{"formula": "tetragonal Fe2IrV", "sg": "P4/mmm, #123", "xc": "r2SCAN", "σ_abs/V for a small spherical nanoparticle in water at λ = 400–700 nm [μm²/μm³]": 7.7, "σ_abs/V for a small spherical nanoparticle in water at λ = 700–1350 nm [μm²/μm³]": 3.4}
{"formula": "monoclinic F5PtSr", "sg": "C2/c, #15", "xc": "r2SCAN", "σ_abs/V for a small spherical nanoparticle in water at λ = 400–700 nm [μm²/μm³]": 24, "σ_abs/V for a small spherical nanoparticle in water at λ = 700–1350 nm [μm²/μm³]": 4.6}